First-principles data

According to hybrid DFT (HSE06), Hg₂CdO₂(SO₄) in P-1 has a calculated least direct gap of 3.25 eV.